Calculated properties

With RPBE at r2SCAN's lattice, we obtain for a boron–oxygen defect pair (B_Si–O_i) in 4H-SiC (polytype 4H, total charge Q = -1, local symmetry Cs) a bond length r(B–O) in the defect centre of 1.443 Å and a bond length r(O–C) in the defect centre of 1.422 Å.